First-principles data

Co2Pt2PdNi (P4mm) was studied in GGA-PBEsol, where its magnetic moment equals 0.9 μB per atom.
AlTaNi2 (P4/mmm) was studied in PET-OMat-S (machine-learned potential), where its cell volume per atom equals 13 A^3/atom.
CdSnF6 (R-3, no. 148) was studied in GGA-PBEsol, where its bulk modulus B0 equals 14 GPa.
Within GGA-PBEsol, Cs2LiNF6 (Fm-3m, no. 225) (at 6 GPa) is found to have a cell volume per atom of 13 A^3/atom.
InAl3PAs3 (Pmm2) (-1.6% uniaxial strain along [001]) was studied in HSE, where its cell volume per atom equals 23 A^3/atom.
Within HSE, TaNi2Mo8 (C2/m, no. 12) is found to have a calculated energy gap of 0.0 eV.
KSrBi (P4/nmm, no. 129) was studied in GGA-PBEsol, where its calculated energy gap equals 0.7 eV.
Within AK13, CuZnP2O7 (C2/c, no. 15) is found to have a calculated energy gap of 0.8 eV.
PtN2 (Pa-3, no. 205) (+0.5% strain applied along the [001] axis) was studied in r²SCAN, where its electron effective mass equals 0.56 m_e.
Within r²SCAN, 2H-LiTaS2 (P63/mmc) (-1.5% uniaxial strain along [1-100]) is found to have a cell volume per atom of 16 A^3/atom.
Ni4Te3SO4 (I4mm, no. 107) (ferromagnetic configuration) was studied in r²SCAN, where its magnetic moment equals 0.3 μB per atom.
Within DD-RSH-CAM, K4HClBr2 (P2/m, no. 10) is found to have a calculated energy gap of 6.8 eV.